Calculated properties

Calculations on BaSrC₃ [C2/m] with PBEsol-1/2 yield an offset of the smallest direct gap above the band gap calculated with PBEsol-1/2 of 0.00 eV.